r2SCAN with semicore states run on reduced-density amorphous InGaZnO4 (ρ = 5.53 g cm⁻³), In atom (bonded to 5 O at 2.07 to 2.16 Å), defect-free, quenched sample 4 (remark: such values missed their lab check, which had only other elements; a learned potential made the glass) finished: ¹¹⁵In C_Q = 298 MHz